Calculated properties

Formula, Space group, Case, Theory, Remark, Result
NbMoSe4, -, "neutral Nb vacancy in a sheet, 36-atom cell", rMS-RPBEl, -, mean density of states in a window of roughly ±0.4 eV centred on EF 0.426 states/eV per atom
TeSe2, "C2, #5", -, r2SCAN+D3(BJ)+SOC, -, hole eff. mass (directional harmonic avg.) 0.316 mₑ
Ga5AlP4As2, "Pm, #6", "Si(P) defect (site 1 of 4), 1 in 8", DFT-LDA, doubtful: it includes the strain energy of another functional's geometry, ΔE_sub 1.7 eV
Hf2Ge, "P-62m, #189", "neutral Vac(Ge) defect (site 2 of 2), 27-atom cell, Ge-rich", GGA-PBEsol, -, defect formation enthalpy ΔHf 4.1 eV
La2Ag4ZnGa3, "P-4m2, #115", "neutral Vac(La) defect, 30-atom cell", HSE06 hybrid DFT, -, mean density of states in a window of roughly ±0.4 eV centred on EF 0.507 states/eV per atom
Ga3B2P5, "R3m, #160", "In(Ga) defect (site 3 of 3), 1 in 9", r2SCAN meta-GGA, -, a 3.623 Å; unit cell dimension c 45.02 Å; ⟨d⟩ from the doped site to its 4 NNs 2.440 Å; volume change per atom 1.977 %
RuAl2, I4/mmm, "(001) surface, 4.2 Å film", WC, doubtful: it includes the strain energy of another functional's geometry, surface energy σ 1.8 J/m^2
ordered Hg0.6Zn0.4Te(11-20), "R3m, #160", 4.5 Å film, GGA-PBEsol, -, surface energy σ 0.2 J/m^2
Fe2PdAl2B2(100), "Cmmm, #65", 5.8 Å film, HSE06 hybrid DFT, doubtful, E_vac − EF 4.3 eV
Cr3Si-type V3As, -, -, PBEsol+DMFT, -, largest long-lived d-shell local moment in the paramagnetic state 0.129 μ_B; maximum short-time (τ = 0) d-shell moment 1.858 μ_B; ratio of the quasiparticle effective mass to the band mass 1.256
La6In2NO, "Fm-3m, #225", "neutral Vac(O) defect, 40-atom cell, from the pure elements", GGA-PBEsol, -, defect formation enthalpy ΔHf 6.7 eV
ordered Cd0.75Hg0.25S0.5Te0.5(11-20), "P3m1, #156", 10.9 Å film, r2SCAN+D3(BJ), -, ionization energy 5.4 eV